Within MN15, orthorhombic silver lead sulfide (Ag2PbS3) (space group Cmc2_1, no. 36) is found to have a computed energy gap of 1.52 eV.
Within GW (G0W0@r2SCAN), monoclinic Rb2CsKAg4S4 (space group C2/m, no. 12) (+1% biaxial strain in the (100) plane) is found to have a computed energy gap of 1.29 eV.
rhombohedral platinum lead fluoride (PtPbF6) (space group R-3, no. 148) (on the lattice of PdPbF6) was studied in HSE06, where its computed energy gap equals 4.17 eV.
Within GW (G0W0@HSE06), rhombohedral cesium tin mercury bromide (Cs2SnHgBr6) (space group R-3, no. 148) (+3.6% biaxial strain in the (0001) plane) is found to have a computed energy gap of 1.47 eV.
Within HISS, monoclinic RbKCaSnO4 (space group P2/m, no. 10) (+3% biaxial strain in the (001) plane, other dimensions held) is found to have a computed energy gap of 4.32 eV.
Within B1WC, cubic TaNiGa intermetallic (space group F-43m, no. 216) (+2% biaxial strain in the (001) plane) is found to have a computed energy gap of 0.59 eV.
Within MN15, monoclinic BeZn3TeS3 (space group Cm, no. 8) is found to have a computed energy gap of 4.28 eV.
Nb2Pt3 (space group I4/mmm) was studied in SCAN+rVV10, where its computed energy gap equals 0.00 eV.
As measured, FeSi2 (β, orthorhombic, Cmce) has a band gap of 0.87 eV (298 K, direct). Within HSE06, FeSi2 (space group Fmmm) is found to have a computed energy gap of 0.00 eV.
monoclinic calcium tin fluoride (Ca2SnF8) (space group C2/m, no. 12) (+2.25% shear strain between [010] and [001]) was studied in HSE06, where its computed energy gap equals 7.08 eV.
tetragonal BaGa3In intermetallic (space group I4mm, no. 107) (on the lattice of BaGa3Al) was studied in HISS, where its computed energy gap equals 0.00 eV.
Within GW (G0W0@r2SCAN), Y2Sc2AlN5 (space group R3m) (+2% uniaxial strain along [1-100]) is found to have a computed energy gap of 0.87 eV.
Within HSE06, rhombohedral potassium fluoride (KF2) (space group R-3m, no. 166) is found to have a computed energy gap of 2.67 eV.
Within HSE06, Mo3RuN4 (space group P-3m1) is found to have a computed energy gap of 0.00 eV.
Within PBEsol, tetragonal Y2ZrZn intermetallic (space group P4mm, no. 99) (on the lattice of Sc2ZrZn) is found to have a computed energy gap of 0.00 eV.
rhombohedral InGa3P2Sb2 (space group R3m, no. 160) (+3% shear strain between [11-20] and [1-100]) was studied in r2SCAN, where its computed energy gap equals 0.00 eV.
orthorhombic In2Ga3BP6 (space group Pmm2, no. 25) (on the lattice of In2Ga3BAs6) was studied in r2SCAN, where its computed energy gap equals 0.68 eV.
rhombohedral magnesium mercury zinc sulfide (MgHgZn2S4) (space group R3m, no. 160) was studied in HSE06, where its computed energy gap equals 1.94 eV.
Within HSE06, La2CoRh2Ni (space group C2/m) (+1.6% uniaxial strain along [010]) is found to have a computed energy gap of 0.00 eV.
Within LDA, monoclinic Ba2Bi2O2Te3 (space group C2/m, no. 12) is found to have a computed energy gap of 1.12 eV.
monoclinic SnSi2Ge2 (space group Cm, no. 8) was studied in HSEsol, where its computed energy gap equals 0.69 eV.
orthorhombic Al3GaSb2Bi2 (space group Fmm2, no. 42) (-1% uniaxial strain along [010]) was studied in CAM-B3LYP+SOC, where its computed energy gap equals 2.41 eV.
trigonal InAl3N2As2 (space group P3m1, no. 156) (+1.2% shear strain between [1-100] and [11-20]) was studied in HSE06, where its computed energy gap equals 0.00 eV.
tetragonal AlB2P2As (space group I-4m2, no. 119) (-1.5% biaxial strain in the (100) plane) was studied in revM11, where its computed energy gap equals 5.62 eV.
Within HSE06, cubic Li3PS4 (lithium thiophosphate) (space group P-43m, no. 215) is found to have a computed energy gap of 2.50 eV.
rhombohedral potassium indium oxide (KInO2) (space group R-3m, no. 166) was studied in QSGW, where its computed energy gap equals 5.08 eV.
BeZn3SeS3 (space group Pmm2) was studied in vdW-DF3-opt2, where its computed energy gap equals 2.27 eV.
monoclinic Ga2Se2S (space group Cm, no. 8) (-4.5% biaxial strain in the (100) plane) was studied in HSE06+D3(BJ), where its computed energy gap equals 1.70 eV.
Experiment gives ZrS2 (P-3m1) a band gap of 1.82 eV. rhombohedral ZrS2 (zirconium disulfide) (space group R-3m, no. 166) was studied in LDA, where its computed energy gap equals 0.66 eV.
cubic LiHfPdGa intermetallic (space group F-43m, no. 216) (on the lattice of LiTiPdGa) was studied in WC, where its computed energy gap equals 1.03 eV.
rhombohedral Pb2GeSi7 (space group R3m, no. 160) was studied in SOGGA, where its computed energy gap equals 0.00 eV.
rhombohedral lithium tantalum oxide (Li7TaO6) (space group R3, no. 146) (-1.2% uniaxial strain along [0001]) was studied in r2SCAN50+SOC, where its computed energy gap equals 9.46 eV.